Computed values

Calculations on the etch step CH3Cl(g) → CH3 (on 1 N) + Cl (on 1 Si) (CH3Cl breaking its C-Cl bond) on bare β-Si3N4(0001) (1.50 nm² cell) with transition-state theory on r2SCAN+rVV10 (remark: not checked against measurements; the surface is metastable, as it has a lower form) yield a log10 of the rate of crossing the barrier in s⁻¹ (from the gas at 1 Torr, per free site, 250 °C) of 2.9, a log10 of the rate of crossing the barrier in s⁻¹ (from the gas at 1 Torr, per free site, 600 °C) of 2.4, a log10 of the rate constant of crossing the barrier in s⁻¹ (from the adsorbed state, 25 °C) of -3.1, a log10 of the rate constant of crossing the barrier in s⁻¹ (from the adsorbed state, 250 °C) of 3.4 and a log10 of the rate constant of crossing the barrier in s⁻¹ (from the adsorbed state, 600 °C) of 6.9. With LAK on r2SCAN geometries, we obtain for a Ga atom (neighbours O at 1.81, 1.84, 1.84 and 1.91 Å; nearest metal In at 2.93 Å; 2.99 Å from the defect) at interstitial H (charge 0; as H on metal; nearest metals Zn at 1.8 Å, Zn at 2.7 Å, Ga at 3.0 Å, Ga at 3.3 Å and Ga at 3.3 Å) in amorphous InGaZnO4 (a-InGaZnO4) (remark: a learned potential made the glass; this form is never the stable one in HSE06) a net s spin on the atom (in its PAW sphere) of -0.001 electrons, a net p spin on the atom (in its PAW sphere) of -0.002 electrons and a net d spin on the atom (in its PAW sphere) of 0.000 electrons. With ωB97M-V//ωB97X-D3(BJ), we obtain for the gas-phase dissociative electron attachment e⁻ + GeMe3Cl → GeMe3⁻ + Cl (remark: not checked against measurements) a thermochemical threshold energy at 0 K of 3.29 eV. With rev-vdW-DF2, we obtain for CHC(O)O* dissociation into CO2* and CH* on Ir(111) (remark: not checked against measurements) a reaction energy (each species adsorbed separately) of -0.68 eV. With optB88-vdW//rev-vdW-DF2, we obtain for the reaction CNC(CH3)NC* + O* → CNC(CH2)NC* + OH* on Ru(0001) (remark: the same calculation in rev-vdW-DF2 missed its lab check) an activation barrier from the separately adsorbed reactants of 1.53 eV. With r2SCAN+rVV10, we obtain for an m-HfO2 (011) slab in vacuum (P21/c, 8 cation layers) (37 Å² surface cell with 1 O chemisorbed on each side of the slab in a peroxide configuration) (remark: not checked against measurements; rough) an energy of a triplet state above the singlet of 3.5 eV. Calculations on a chlorine dopant on an aluminum site in tetragonal Al₃Ti [I4/mmm, no. 139] (the 2b Al site, D022 structure) with LAK + defect scattering theory (remark: not checked against measurements) yield a residual resistivity in the dilute limit (averaged over directions) of 17.6 μΩ cm per at.%. With rev-vdW-DF2//r2SCAN+rVV10, we obtain for the reaction H(g) → H(surface) on H/Ge(100), coverage 6.3 H nm⁻², adsorbed on the clean p(2×2) buckled-dimer reconstruction (periodic surface cell, 1.28 nm² in area) (remark: r2SCAN+rVV10 missed its lab check on metals) a mean reaction energy (from zero up to this coverage) of -2.87 eV.